Simulation summary

| compound | space group | system | theory | remark | net spin magnetization integrated over the cell [μ_B] | max. atomic spin moment m$_s$ [μ_B] |
|---|---|---|---|---|---|---|
| CsRbSnI$_6$ | F$\bar{4}$3m, #216 | Fe$_{Sn}$, 1 in every 4 substituted | GGA-PBEsol | doubtful: the moment doesn't fit the electron count, so bands are partly filled on this k-mesh | 2.25 | 2.203 |
| K$_3$InP$_2$ | C2/c, #15 | Te$_{P}$, 1 in every 8 substituted | HSE | doubtful | 0.500 | 0.052 |
| CoPO4 | Pnma | Ni substituting for Co, 25% Ni | TASK | not the ground state | 15 | 3.192 |
| Hf$_3$Zr$_2$S$_9$Se | P3m1, #156 | Cl$_{S}$ (site 7 of 9), 1 in every 27 substituted | rVV10 | doubtful | 0.491 | 0.070 |
| Ca$_2$MnSbO$_6$ | C2/m, #12 | neutral H$_{i}$, simulation box of 40 atoms | AM05 | not the ground state | 17 | 3.750 |
| LaSc$_3$O$_6$ | R3, #146 | neutral V$_{Sc}$ (site 1 of 3), simulation box of 40 atoms | r²SCAN+D3(BJ) | - | 3 | 0.606 |
| SiSSe | C2/m, #12 | As$_{S}$, 25% As doping | LDA | - | 1 | 0.725 |
| γ-CuMoO4 | P-1 | Cr substituting for Cu (site 2 of 3), 1 in 6 | GGA-PBEsol | doubtful: the cell isn't fully relaxed | 5 | 2.210 |